Compound, Symmetry, Case, Theory, Result
Gd2Si2O7, Pnma, (310) surface, DFT (r2SCAN), surface energy 1.2 J/m²
W3Al, Pm-3n, -, DFT (r2SCAN), mean atomic volume 15 Å³ per atom